Computed values

DFT (PBEsol) predicts that cleavage along a (0001) plane doped with Ir at Co sites in Co (cobalt metal) in P6<sub>3</sub>/mmc (4.78 Ir atoms/nm² (1 per 4 primitive surface cells), charge-neutral supercell, cleaved between atomic layers 1.98 Å apart, Ir on the relaxed cleavage surface) has an electron work function (of the face with Ir) of 5.3 eV.